Calculated properties

When the orthorhombic CaSc2O4(100)/cubic BP(111)B interface, coincidence cell 2 is calculated with r2SCAN+rVV10, the work of separation is 1.38 J/m², the shortest distance across is 1.39 Å and the interface dipole is -3.34 eV.

We ran r2SCAN+rVV10 on the hexagonal GaN(10-10)/monoclinic AlNbO4(001) interface and found that its work of separation is 1.24 J/m², its shortest distance across is 1.96 Å and its interface dipole is 0.509 eV.

When Pm-3m HfRu(110) on Im-3m W(110) is calculated with r2SCAN+rVV10, the work of separation is 6.03 J/m², the shortest distance across is 2.76 Å and the contact potential is -0.435 eV.

We ran r2SCAN+rVV10 with HSE06 band edges on a hexagonal Mg(0001)/cubic GeTe(111) stack (remark: this method failed a lab check: a barrier's change between two metals on one substrate) and found that its electron barrier is 0.305 eV and its hole barrier is -0.0238 eV.

We ran r2SCAN+rVV10 with HSE06 band edges on cubic BaSnO3(110) covered by cubic Lu2Ti2O7(110) and found that its valence offset (film less substrate) is -0.338 eV and its conduction offset (film less substrate) is 1.35 eV.

We ran r2SCAN+rVV10 on the hexagonal CaIn2P2(0001)/orthorhombic La2TiO5(001) interface and found that its work of separation is 1.07 J/m², its shortest distance across is 2.08 Å and its interface dipole is 1.22 eV.

When the (100) surface of Zn2NCl (Pna21) is calculated with DFT (r2SCAN), the ionization potential is 5.85 eV.

We ran r2SCAN+rVV10 on P213 RhSi(100) on R3m RbIO3(11-20), fit 2 (remark: this method failed a lab check: work of separation) and found that its work of separation is 1.22 J/m².

When the orthorhombic MgGeN2(010)/antifluorite Na2Te(110) interface is calculated with r2SCAN+rVV10, the work of separation is 0.559 J/m², the shortest distance across is 2.44 Å and the interface dipole is 0.0945 eV.

When the tetragonal VNi3(001)/trirutile-type MgTa2O6(101) interface is calculated with r2SCAN+rVV10, the shortest distance across is 1.84 Å and the interface dipole is 0.672 eV.

When the 2D heterostructure CaFI/In2Se3-oct is calculated with r2SCAN+rVV10 with HSE06 band edges, the electron barrier from the lower sheet into the upper is 3.63 eV.

When cubic BaSnO3(110) covered by cubic Ca3BiN(110) is calculated with r2SCAN+rVV10 with HSE06 band edges, the valence offset (film less substrate) is 3.38 eV and the conduction offset (film less substrate) is 1.50 eV.

We ran DFT (r2SCAN) on InP(100) covered by WC and found that its interface energy is 2.18 J/m².

We ran r2SCAN+rVV10 with HSE06 band edges on P4mm PbTiO3(100) on P-4m2 AlGaAs2(001) [zincblende (100)] and found that its valence offset (film less substrate) is -1.60 eV and its conduction offset (film less substrate) is -0.490 eV.

We ran r2SCAN+rVV10 on the β-YF3-structured YF3(111)–Ni(001) interface and found that its spacing is 1.91 Å.

We ran r2SCAN+rVV10 on P6/mmm AlB2(0001) on I-42m Zr3GeO8(101), fit 2 (remark: this method failed a lab check: work of separation) and found that its work of separation is 1.53 J/m².